Calculated properties

polar orthorhombic HfO₂ (space group Pca2_1) with 3.12% of the cations replaced by Ba and 6.25% by Nb, stress-free, Hf₂₉Nb₂BaO₆₄ SQS supercell, one configuration | HSE06 on r2SCAN+rVV10 geometries (remark: not checked against measurements) | theoretical band gap (counting any defect levels) 4.26 eV
amorphous phase of Nb₂O₅, one N2 molecule, at one cell's bottleneck, in a ring of 7 Nb and 7 O atoms, centred 2 Å from the nearest atom of the undisturbed glass, closest contact N to O 2.38 Å | PBE0-D3(BJ) on r2SCAN+rVV10 geometries (remark: not checked against measurements; a learned potential made the glass; bonds of the glass change; a lower path may be missing) | Ea for permeation (highest transition state on the easiest route through the glass vs. the free gas) 2.27 eV
clean (101̄0) surface of AlN, Ta atom (in Cl4Ta; bonded to 4 Cl, and to 2 N of the surface) of reacted TaCl5 (split into Cl4Ta (on Al and N) and Cl (on Al)), adsorption density 1.08 nm⁻² | r2SCAN ΔSCF on r2SCAN+rVV10 geometries (remark: not checked against measurements; other products may be lower; less sure for a transition metal in a compound) | tantalum 4f7/2 core-electron binding energy shift (ΔCEBE) from Ta bonded to 5 Cl in gaseous TaCl₅ -3.02 eV | Ta 4f7/2 CLS in the initial-state approximation, relative to Ta bonded to 5 Cl in an isolated TaCl₅ molecule -1.49 eV | final-state effect on the Ta 4f7/2 core-electron binding energy shift from Ta bonded to 5 Cl in gaseous TaCl₅ -1.53 eV
α-cristobalite SiO₂(101) at a single-silanol coverage of 4.9 groups/nm², etch step (*NH)SiF2(CH3) + HF(g) → *NH2 + SiF3(CH3)(g) (HF breaking the last Si-N back bond), computational cell spanning 1.63 nm² in the surface plane | HSE06-D3(BJ)//r2SCAN+rVV10 with a ωB97M-V cluster correction (remark: not checked against measurements) | reactant adsorption energy (negative if bound) -0.43 eV | reaction energy from separated reactants to separated products -0.48 eV | ΔE_rxn from isolated reactants to adsorbed products (before desorption) -0.99 eV | desorption energy E_des of the volatile product 0.51 eV
bare (111)-oriented copper surface, surface Cu atom (bonded to 9 Cu, and to W of the adsorbate; 0.2 Å below the adsorbate-free surface's top heavy atom) beside intact adsorbed WCl5, adsorption density 1.14 nm⁻² | r2SCAN+rVV10 (remark: may be in another magnetic state) | shortest Cu-Cu bond distance 2.38 angstrom | longest Cu–Cu bond 2.56 angstrom | d(Cu–W_ads) 2.55 angstrom
interstitial H near the interface of Si3N4 on the polar faces of GaN, 5.0 Å into the amorphous Si3N4 from interface 1, the Ga face, (0001), of GaN against Si3N4, bonded to 1 N at charge +1, bonded to 1 Si at charge -1 | HISS (remark: one site in one model; shallow levels aren't counted; its depth differs with its charge) | stable defect charge at EF − EV = 0, with EV that of GaN 1 e | stable charge q at the GaN conduction-band edge Fermi level position -1 e
SiO₂ on Si₀.₇₅Ge₀.₂₅(001) coherently strained to Si, Si dangling bond (backed by two Si and one Ge, a model of the Pb1 centre) near the interface, 1.0 Å into the Si0.75Ge0.25 from interface 1, total charge 0, reaction: Si• + H2S → Si-SH + H | r2SCAN+rVV10 (remark: one path at one site in one model; an end point may not be fully relaxed; not checked against measurements) | initial-state energy relative to the isolated neutral dangling bond and gas-phase H₂S -0.27 eV | ΔETS vs. DB⁰ + H₂S(g) 1.43 eV
bare (111)-oriented nickel surface, ordered monolayer of the phosphonic acid C6H7O3P (R-PO(OH)2 → RPO3H* + ½ H2, R = phenyl), 3.85 molecules per square nanometre, with 2 in the computational cell | rev-vdW-DF2 (remark: not checked against measurements) | per-molecule reaction energy ΔEr (from the uncoated surface and gaseous reactant, ΔEr < 0 favorable) -1.85 eV | reaction energy per unit area relative to the uncoated surface and gas-phase molecules (negative = favorable) -7.1 eV/nm² | bare-substrate work function 5.37 eV
Ge, As-As pair (As_Ge–As_Ge), most stable geometry for each charge state | DD-r2SCAN (remark: the pair may not be bound) | charge-state transition level (+1/0) referenced to the VBM 0.42 eV | pressure coefficient of ε(+1/0) − EV -12 meV/GPa | ∂(E_CBM − ε(+1/0))/∂P 60 meV/GPa
ordered Hf₀.₅Zr₀.₅O₂ [No. 7], N-Ga pair (N_O–Ga_Hf), polar orthorhombic phase, Hf and Zr in alternate (001) planes, charge +1, spin 1/2, on the O site with 2 Hf and 1 Zr at a mean 2.11 Å, about C1 symmetry, nucleus: Hf with 7 O at 2.08 to 2.30 Å, 3.07 Å from the atom with the most spin | DD-PBE0 on HSE06 geometries | Voronoi spin population of the atom 0.008 electrons
α-AlF₃(011̄2) carrying one AlF₃ adspecies, ligand transfer F* + Sn(acac)2 → acac* + SnF(acac), which hands acac to the added Al atom (originally bonded to 5 F), simulation cell with a 1.92 nm² cross-section parallel to the surface | RPBE//r2SCAN+rVV10 (remark: not checked against measurements; the product has a lower form) | reaction energy from the strongest-bound state located to the separated products 0.20 eV
initially clean Al(111) with 3.6 Cl atoms added per nm², recoil ejection of AlCl from the surface, kick along the outward normal to the group fragment of 1 Al and 1 Cl as a whole, which has 2 Al-Al and 2 Al-Cl bonds to the surface and whose Al lies 1.65 Å below the highest atom, 0.83 nm² cell at 0 K, one trajectory after a recoil of 2.249 eV, the departing fragment being the kicked atoms with any ligands that hung on them, less any that have broken away | r2SCAN molecular dynamics | normal kinetic energy of the departing fragment at 21.87 fs 1.76 eV | normal kinetic energy of the departing fragment at 44.15 fs 0.92 eV | normal kinetic energy of the departing fragment at 102.58 fs 0.03 eV | normal kinetic energy of the departing fragment at 231.14 fs 0.21 eV
fluorinated wurtzite ZnO(0001) with 5.6 bridging F per nm², etch step *ZnF2 + *O + HF(g) + HF(g) → *ZnF2-F + *O-H + HF(g), where F is shared with Zn and Zn (HF splitting its H-F bond over ZnF2 and O, with a second HF as the proton's relay), computational cell spanning 1.08 nm² in the surface plane | r2SCAN+rVV10 (remark: not checked against measurements; a barrierless path may exist; a higher saddle may lie on the way; the polar slab has an unscreened field; the saddle covers only a later part of the step) | activation energy from the adsorbed state 0.38 eV | ETS (relative to separated reactants) -1.61 eV
Rh in place of one Si atom 3.4 Å below the Si/Ti-terminated TiSi(210) surface, axes b < c < a | RPBE on rescaled rev-vdW-DF2 geometries (remark: the same calculation in rev-vdW-DF2 missed its lab check on pure metals) | substitution energy E_sub (Rh on the Si site, elemental solid reference states) 0.77 eV | segregation energy relative to the equivalent site 5.0 Å below the surface (negative if this site is favored) -0.08 eV
gas-phase ion-pair formation e⁻ + AlCl(NMe2)2 → AlCl(NMe2)⁻ + NMe2⁺ (rearranged) + e⁻ | ωB97M-V//ωB97X-D3(BJ) (remark: not checked against measurements) | thermochemical reaction threshold ΔE(0 K) 7.88 eV
gaseous VCl3(NHtBu), name: (tert-butylamido)trichlorovanadium | ωB97M-V//ωB97X-D3(BJ) | V 3d AO contribution to the excess-electron MO (optimized anion) 65 % | Cl 3p AO contribution to the excess-electron MO (optimized anion) 16 % | N 2p AO contribution to the excess-electron MO (optimized anion) 14 % | r_rms of the extra electron's orbital in the relaxed anion 1.5 angstrom
4H-SiC [P63mc], B on Si's site next to C on Si's site, 4H polytype, charge 0, spin 1/2, on the quasi-cubic site of Si and the quasi-cubic site of Si, about C1 symmetry, nucleus: C with 4 C at 1.57 to 1.67 Å, part of the defect, 1.57 Å from the atom with the most spin | r2SCAN on HSE06 geometries (remark: in a test radical the isotropic part was over 25% off the all-electron value) | A_iso(¹³C) -21.3 MHz | ¹³C anisotropic hyperfine parameter b (A∥ = a + 2b) 0.66 MHz
the reaction chd* → cyclo[CH2CHCHCHCHCH]* + H* on Ru(0001) precovered with 1.3 dmpd per nm², 1.59 nm² cell, chd: 1,3-cyclohexadiene, dmpd: 2,4-dimethylpentadienyl | rev-vdW-DF2 (remark: this method missed its lab check on clean surfaces' barriers; the clean surface's cell may differ in width) | transition-state energy relative to that on the clean surface, both referenced to the gas phase 0.48 eV
gas-phase dissociative electron attachment e⁻ + SnCpMe3 → SnCpMe2⁻ + CH3 | ωB97M-V//ωB97X-D3(BJ) (remark: not checked against measurements) | thermochemical reaction threshold ΔE(0 K) 0.82 eV
formation of Nb(CH₂)(CH₃)₂Cl₂ and OH from Nb(CH₃)₃Cl₂ and a free O atom via gas-phase abstraction | transition-state theory with Eckart tunneling on CCSD(T)//ωB97X-D3(BJ) (remark: not checked against measurements; the pair may be trapped as a complex; its basis overbinds saddles with such heavy atoms, so the barrier is probably too low) | log₁₀[k∞(100 °C)/(cm³ molec⁻¹ s⁻¹)] -14.5 | log₁₀[k∞(200 °C)/(cm³ molec⁻¹ s⁻¹)] -13.8 | log₁₀[k∞(300 °C)/(cm³ molec⁻¹ s⁻¹)] -13.3 | log₁₀[k∞(400 °C)/(cm³ molec⁻¹ s⁻¹)] -12.9
CuInP₂S₆-type monolayer of CuLaP₂S₆, undistorted form, lattice and atoms fully relaxed | DFT-r2SCAN (remark: not checked against measurements) | total energy minus that of the polar form 290.21 meV per 10-atom cell
rhombohedral LiNbO₃ [No. 161], Re substitutional on Li, Δμi = 0 for all elements, relative to the elemental phases | DFT-HSE06 (remark: a hybrid suits this metal reservoir poorly; not checked against measurements) | defect formation energy at the valence band maximum (q = 0) 5.21 eV
near-interfacial O vacancy in the am-Al₂O₃/ZnO(112̄0) heterostructure, d = 1.3 Å from interface 2 into a-Al₂O₃, first shell 2 Al / 1 Zn | DFT-HSE06 (remark: one site in one model; shallow levels aren't counted; a lower structure may be missing) | charge state stable throughout the band gap of ZnO 2 e
sapphire (Al₂O₃), vacancy-Ga pair (V_O–Ga_Al), spin-polarized, total moment 0 μB at charge state +2 and 1 μB at charge state +1, not the lowest-energy structure but a metastable one at charge state +1 | HISS (remark: one charge is never the lowest (negative U); this method missed its lab check) | charge-state transition level (+2/+1) referenced to the VBM 4.19 eV | charge-state transition level (+2/+1) under the CBM 5.25 eV
isolated Bi adatom on Os(0001) | r2SCAN+rVV10 (remark: this method missed its lab check on metal adatoms) | energy change on adsorbing an isolated atom on the surface (negative if bound) -4.402 eV
ordered Mg₀.₅Zn₀.₅Se [No. 115], Mo substitutional on Mg, ordered alloy | DD-RSH-CAM | minimum Mo–Se interatomic distance in charge state +2 2.42 angstrom | Δr(Mo) from the lattice site, q = +2 0.01 angstrom | minimum Mo–Se interatomic distance in charge state +1 2.51 angstrom | Δr(Mo) from the lattice site, q = +1 0.05 angstrom | minimum Mo–Se interatomic distance in charge state 0 2.58 angstrom | Δr(Mo) from the lattice site, q = 0 0.02 angstrom
reaction SiH4* + Cl* → SiH3* + HCl* on Ru/Si-terminated CsCl-type RuSi(110) precovered with 7.2 Cl per nm², 0.97 nm² of surface per periodic cell | r2SCAN+rVV10//rev-vdW-DF2 (remark: the same calculation in rev-vdW-DF2 missed its lab check on clean surfaces' barriers; the surface itself rearranges; the layer rearranges into a higher form than its reference, and a lower one may exist) | activation energy relative to the separately adsorbed reactants 0.83 eV
In_Si near the Si₄O₅N₂/Si(001) interface, z = 3.4 Å into Si, with z = 0 at interface 1 | HISS (remark: one site in one model; shallow levels aren't counted) | ground-state charge state in the p-type limit (EF at the Si VBM) 0.00 e | stable charge state with the Fermi level at the conduction band minimum of Si -1 e
restructured amorphous Si₃N₄ with fluorine and NH, one impact of a neutral 25 eV H atom, incidence normal to the surface, impact site 0.1 Å from the uppermost Si atom, passing 0.69 Å from F sitting 0.6 Å above the top and 0.10 Å from Si sitting 0.8 Å below the top, target at 0 K, depths relative to the host's topmost atom, positive down | r2SCAN molecular dynamics (remark: one trajectory, not a mean; a learned potential made the glass) | projectile depth in the 6.1 fs snapshot 0.18 angstrom | projectile depth in the 7.1 fs snapshot 0.39 angstrom | projectile depth in the 9.1 fs snapshot 0.60 angstrom | projectile depth in the 11.8 fs snapshot 0.57 angstrom | projectile depth in the 14.9 fs snapshot -0.74 angstrom | projectile depth in the 16.9 fs snapshot -1.66 angstrom
TiCl₄* on Al₃Ti(110) (Al-terminated) with 10.0 Cl per nm² pre-adsorbed, 1.4 nm² of surface per periodic cell | rev-vdW-DF2 (remark: the surface itself rearranges; an adsorbed state may be short-lived; the layer has a lower arrangement that the search missed; may include a further rebuilding of the surface) | net atoms-in-molecules (AIM) charge of the adsorbate -0.01 e | Δφ on adsorption 0.07 eV | harmonic ν_max of the adsorbate 484 1/cm
gaseous ScCp2(SH)⁺, doublet, cation of: bis(cyclopentadienyl)(sulfanyl)scandium | ωB97X-D3(BJ) | net atomic charge of scandium in the Hirshfeld scheme 0.47 e | least positive Hirshfeld charge on one cyclopentadienyl ligand 0.14 e | most positive Hirshfeld charge on one cyclopentadienyl ligand 0.23 e | Hirshfeld charge q(SH) 0.16 e | net Hirshfeld spin population at the Sc site 0.00 | lowest Hirshfeld spin population on one cyclopentadienyl ligand 0.05
bare β-Ga₂O₃ (010) surface, C atom (bonded to 3 H and N; one of 2 alike) of intact adsorbed SiMe3(NMe2), adsorption density 0.73 nm⁻² | r2SCAN on r2SCAN+rVV10 geometries (remark: the surface is metastable, as it has a lower form) | ground-state partial charge on C from Bader analysis 0.22 e | QTAIM charge of C in the presence of the core hole, including the hole's charge -0.82 e | ΔN_Bader of the adsorbate (core-hole state minus ground state, overestimates charge transfer) 0.13 | peak-to-peak variation of the initial-state carbon 1s shift among like atoms 0.24 eV